Simulation summary

compound, case, method, shortest Si-Rh distance from the solute [angstrom], Bader charge on the Si solute atom [e], V_Voronoi of the Si solute [Å³]
Si segregated at the Σ5 (210)[001] symmetric tilt grain boundary in fcc Rh, "preferred segregation site, areal solute density 1/0.81 nm⁻²", r²SCAN, 2.29, 1.00, 13.3